{"formula": "Sc₃Ag₂In₄", "sg": "C2/m, #12", "xc": "r²SCAN", "magnetisation [T]": 0.083, "spin polarisation at Fermi level [%]": 16}
{"formula": "AgIr₅S₈", "sg": "F4̄3m, #216", "xc": "r²SCAN", "magnetisation [T]": 0.093, "spin polarisation at Fermi level [%]": 100}